Computed values

## zincite (ZnO), Se replacing O, lowest-energy structure taken separately for each charge
HSE06 results
remark: not checked against measurements
variation in defect formation energy with Fermi level at the top of the valence band, charge state +2, isotropic volume change of -1.5%: 304 meV
variation in defect formation energy with Fermi level at the top of the valence band, charge state +2, isotropic volume change of +1.5%: -301 meV
ΔE_form (-2% biaxial strain, (001) plane, q = +2, EF at VBM): 542 meV
ΔE_form (+2% biaxial strain, (001) plane, q = +2, EF at VBM): -584 meV
formation enthalpy change of the defect in charge state +2 with uniaxial loading along [100] to -1% strain, preferred orientation, Fermi energy at the valence-band edge: 105 meV
formation enthalpy change of the defect in charge state +2 with uniaxial loading along [100] to +1% strain, preferred orientation, Fermi energy at the valence-band edge: -62 meV

## ordered Hf0.5Zr0.5O2 (space group Pc), Cr replacing Hf, total magnetic moment 1 μB for q = +1 and 2 μB for q = 0
HSE06 results
remark: such barriers missed their lab check, and real ones can be far lower
electron capture barrier from Marcus theory (initial charge state +1): 2.14 eV